Simulation summary

r2SCAN on r2SCAN+rVV10 geometries gives the reaction B-N + H2 → B-H + H-N of one molecule with one B-N bond in amorphous SiBCN with 8 at.% H (Si28B24N54C8H10 model) (attack on B with 1 N and 2 C neighbours at one 1.46 Å bond chosen for a low-lying transition state, the departing N having 1 B and 2 Si neighbours at 98° and 130° to the bond) (remark: the same calculation in r2SCAN+rVV10 missed its lab check on reaction energies; the glass is a bond-switching model; this glass's gap and easiest reactions may be those of defects; the attacked bond doesn't fully break) a ΔrE relative to the infinitely separated molecule and glass, negative if exoergic of -0.55 eV.
rev-vdW-DF2 predicts that CHC adsorbed on O-precovered Mo(110) with 14.3 O atoms per nm² (1.12 nm² surface supercell) (remark: the surface itself rearranges; the layer rearranges into a higher form than its reference, and a lower one may exist; the search may have missed a lower arrangement of the layer) has a net atoms-in-molecules (AIM) charge of the adsorbate of -0.68 e, a ΔΦ (after minus before adsorption) of -0.98 eV and a highest-frequency harmonic mode of the adsorbate of 3173 cm⁻¹.
TASK on r2SCAN geometries gives β-Ga2O3:Hf (C2/m) with [Hf] = 1.6×10²¹ cm⁻³ (4.17% of the Ga sites) (periodic supercell, dopant charge state q = 0, site next to 6 O, undoped r2SCAN cell parameters, site point group m, SOC not included) (remark: not checked against measurements) a rigid-band Fermi level above the CBM of the pristine host at the same electron density of 1.279 eV and a rigid-band density of states at the Fermi level of the undoped host at the same electron concentration of 2.4e+21 per eV per cm³.
r2SCAN with HSE06 band edges predicts that Ag on the Al site in CuAu-ordered GaAlAs2 (ordered alloy, under the most favorable growth conditions for the defect, Δμ_Ag = 0 eV and Δμ_Al = -1.25 eV relative to the elemental phases) (remark: not checked against measurements) has a formation energy E_f of the defect with charge 0 for a Fermi level at the top of the valence band of 2.07 eV, a formation energy E_f of the defect with charge -1 for a Fermi level at the top of the valence band of 2.44 eV, a formation energy E_f of the defect with charge -2 for a Fermi level at the top of the valence band of 3.37 eV and a defect formation energy at mid-gap of 1.52 eV.
r2SCAN+rVV10//rev-vdW-DF2 gives Br loss from SiBr3N(CH3)2* to give SiBr2N(CH3)2* and Br* on the Si-terminated (210) facet of TiSi (axis convention b < c < a) (remark: not checked against measurements) a ΔE of reaction with adsorbates at infinite separation of -1.52 eV.
PBEsol (partly with r2SCAN force constants) + T-matrix and Boltzmann transport gives Mg on the Zn site in wurtzite zinc oxide (charge q = 0, n_def = 1×10²⁰ cm⁻³) (remark: the same calculation in r2SCAN missed its lab check; the longest shear waves are probably too slow) a mean phonon scattering rate at 0.5 THz due solely to defect-induced IFC changes of 0.0011 ns⁻¹ and a mean phonon scattering rate at 1 THz due solely to defect-induced IFC changes of 0.013 ns⁻¹.
harmonic transition-state theory on rev-vdW-DF2 gives CF(ads) → C(ads) + F(ads) on W(110) (remark: this method missed its lab check on barriers) a log10 of the rate constant of the forward reaction in s⁻¹ at 200 °C of 5.5, a log10 of the rate constant of the forward reaction in s⁻¹ at 300 °C of 6.7, a log10 of the rate constant of the forward reaction in s⁻¹ at 400 °C of 7.6 and a log10(k_rev/s⁻¹) at 300 °C, per site at unit coverages of -4.9.
CCSD(T)//ωB97X-D3(BJ) predicts that the gas-phase dissociative ionization e⁻ + IrFCl → IrF⁺ + Cl + 2 e⁻ (remark: not checked against measurements) has a minimum energy thermochemically required for the reaction at 0 K of 13.49 eV.
r2SCAN+rVV10 predicts that the band of the bend of SiH bonded to three C (2 modes per cell) at the reacting site before the step H* + H* → H2(g) (at an atom of a step's edge and the lower terrace's nearest (C-H and Si-H); with very narrow terraces) on 4H-SiC(0001) with bilayer steps and hydrogen termination (2.6 nm² supercell) (remark: less sure, as it couples to atoms that were held) has an intensity-weighted centroid of the harmonic frequencies of 811 cm⁻¹ and a harmonic frequency ω of the deuterated analog (D for H) of 605 cm⁻¹.
rev-vdW-DF2 predicts that CH3NH on the Sc/Si-terminated ScSi(010) surface (c < a < b setting) has a net atoms-in-molecules (AIM) charge of the adsorbate of -0.72 e, a ΔΦ_ads at an area of 1.16 nm² per adsorbate of 0.01 eV and a highest-frequency harmonic mode of the adsorbate of 3319 cm⁻¹.
r2SCAN on r2SCAN+rVV10 geometries gives a Cl atom (bonded to 3 Rh of the surface) of reacted SiCl2 (split into ClSi (on Rh) and Cl (on Rh)) on pristine rhodium (111) substrate (coverage 1.01 × 10¹⁴ cm⁻²) (remark: other products may be lower) an initial-state Bader charge of Cl (no core hole) of -0.40 e, a final-state partial charge on Cl from Bader analysis, including the charge of the core hole of -0.01 e and an adsorbate's uptake of Bader electrons in response to core ionisation (overstates the charge transfer) of 0.65.
optB86b-vdW gives a parallel bilayer of BN in Ab Ab stacking (biaxial strain of -1%, stacking sequence read from the bottom up, capital letters denote anions) (remark: not checked against measurements; sensitive to the choice of valence shells) an energy relative to Ab Bc stacking of 26.51 meV per unit cell and a d_int (distance between the layers' facing atomic planes) of 3.536 Å.